First-principles data

According to r²SCAN with HSE06 band edges, the $\mathrm{Ge_{At}}$ defect in At$_{4}$GeO$_{12}$ (P-1, triclinic) (site 2i at 0.01 0.72 0.33, in equilibrium with the phases into which the crystal would decompose) has a ΔE$_{f}$(q = +1) with the Fermi energy at the VBM of 1.82 eV. According to r²SCAN with HSE06 band edges, F on O's site in NbO2 (P21/c) (site 4e at 0.4 0.2 0.61, in the growth that favours it most) (remark: further charges may be stable) has a ΔE$_{f}$(q = +1) with the Fermi energy at the VBM of -0.59 eV and a ΔE$_{f}$(q = 0) with the Fermi energy at the VBM of 0.58 eV. According to r²SCAN with HSE06 band edges, the $\mathrm{Nb_{Mo}}$ defect in ClDyMoO$_{4}$ (C2/m, monoclinic) (in the growth that favours it most) (remark: further charges may be stable) has a ΔE$_{f}$(q = -1) with the Fermi energy at the VBM of 3.54 eV. According to r²SCAN with HSE06 band edges, the $\mathrm{Mn_{Al}}$ defect in AgAlGe$_{2}$O$_{6}$ (C2/c, monoclinic) (in equilibrium with the phases into which the crystal would decompose) (remark: further charges may be stable) has a ΔE$_{f}$(q = +1) with the Fermi energy at the VBM of 0.73 eV.